Computed values

Q: What does DD-RSH-CAM give for molybdenum incorporated on the niobium sublattice (Mo_Nb) in ferroelectric LiNbO₃?
A: The r_min(Mo–O), charge state q = +1 is 1.76 Å, the off-centre displacement of the Mo atom at charge +1 is 0.01 Å, the r_min(Mo–O), charge state q = 0 is 1.75 Å, the off-centre displacement of the Mo atom at charge 0 is 0.06 Å, the r_min(Mo–O), charge state q = -1 is 1.91 Å and the off-centre displacement of the Mo atom at charge -1 is 0.11 Å.